DFT results

With DFT-r2SCAN, we obtain for C49 zirconium disilicide (biaxial ε∥ = -2%, (001) plane) a lowest q = 0 optical phonon frequency ν_opt (minus sign if imaginary) of 159.3 cm⁻¹.